First-principles data

With r2SCAN, we obtain for AgAsF<sub>6</sub> [Fm-3m, no. 225] a mean atomic volume of 18.1 A^3/atom.
Calculations on VO2 [P6122] with r²SCAN+U yield a formation energy of -2.33 eV per atom. Experimentally, V2O4 (P21/c) has a formation enthalpy of -344 kcal/mol, or -2.49 eV/atom (298 K).